DFT results

crystal  symmetry  functional  result
Ag<sub>3</sub>ZrBr<sub>7</sub>  Cm  r²SCAN+rVV10  electron density of states mass 2.4 m_e; effective density of conduction states at 300 K 9.2e+19 per cm³; distance to the next conduction band 0.10 eV; hole mass 1.6 m_e; hole density of states mass 1.7 m_e; effective density of valence states at 300 K 5.6e+19 per cm³
Tl<sub>2</sub>Ag<sub>2</sub>SnTe<sub>4</sub>  Fmm2  r²SCAN+rVV10  electron density of states mass 0.36 m_e; effective density of conduction states at 300 K 5.4e+18 per cm³; distance to the next conduction band 1.16 eV; hole mass 0.42 m_e; hole density of states mass 0.81 m_e; effective density of valence states at 300 K 1.8e+19 per cm³
yttrium oxyorthogermanate (Y<sub>2</sub>GeO<sub>5</sub>)  C2/c  r2SCAN  electron density of states mass 0.48 m_e; effective density of conduction states at 300 K 8.3e+18 per cm³; distance to the next conduction band 1.04 eV; hole mass 4.0 m_e; hole density of states mass 7.3 m_e; effective density of valence states at 300 K 4.9e+20 per cm³
C<sub>20</sub>H<sub>22</sub>Cl<sub>2</sub>N<sub>2</sub>O<sub>6</sub>PdS<sub>2</sub>  P-1  r²SCAN+rVV10  electron density of states mass 8.7 m_e; effective density of conduction states at 300 K 6.4e+20 per cm³; distance to the next conduction band 0.01 eV; hole mass 27 m_e; hole density of states mass 15 m_e; effective density of valence states at 300 K 1.4e+21 per cm³
Cs<sub>3</sub>Rb<sub>2</sub>NpO<sub>6</sub>  C2/m  r2SCAN  electron density of states mass 35 m_e; effective density of conduction states at 300 K 5.2e+21 per cm³; distance to the next conduction band 0.89 eV; hole mass 2.7 m_e; hole density of states mass 5.7 m_e; effective density of valence states at 300 K 3.4e+20 per cm³
CsSrDyBr<sub>6</sub>  P-31c  r²SCAN+rVV10  electron density of states mass 13 m_e; effective density of conduction states at 300 K 1.1e+21 per cm³; distance to the next conduction band 0.00 eV; hole mass 8.3 m_e; hole density of states mass 15 m_e; effective density of valence states at 300 K 1.4e+21 per cm³
KMnPO4·H2O  Pmn21  r²SCAN+U  electron density of states mass 0.48 m_e; effective density of conduction states at 300 K 8.3e+18 per cm³; distance to the next conduction band of its spin 1.02 eV; hole mass 14 m_e; hole density of states mass 15 m_e; effective density of valence states at 300 K 1.4e+21 per cm³
Tl2FeF5  P4/mmm  r²SCAN+U  electron density of states mass 49 m_e; effective density of conduction states at 300 K 8.6e+21 per cm³; distance to the next conduction band of its spin 0.00 eV; hole mass 1.1 m_e; hole density of states mass 1.4 m_e; effective density of valence states at 300 K 4e+19 per cm³